[PET-OMAD-S (machine-learned potential)] Ti₆HfAl (space group P6̄m2, no. 187), 1:1 superlattice: E_f = -0.07 eV atom⁻¹
[PET-OMat-S (machine-learned potential)] ZrCuSi (space group Pnma, no. 62): E_f = -0.67 eV atom⁻¹
[DFT-r2SCAN] HfNbMn₂ (space group P4/mmm, no. 123): volume per atom = 14.8 Å³ per atom
[DFT-HSE06] Rb2AlGaS4 (space group Pm), 2 + 2 superlattice: theoretical electronic band gap = 4.08 eV